Simulation summary

Within DFT-PBEsol, Fe₂Co₃PdPt [Cm, no. 8] is found to have a mixing enthalpy with respect to C2/m Fe₂Co₃Pt₂ and C2/m Fe₂Co₃Pd₂ of -2.145 meV per atom, a Poisson's ratio (Voigt–Reuss–Hill average) of 0.332, a polycrystalline longitudinal sound velocity of 5.381 km s⁻¹, a transverse sound velocity vt of the polycrystalline aggregate of 2.698 km s⁻¹ and a Debye temperature from elastic wave velocities of 392.4 K.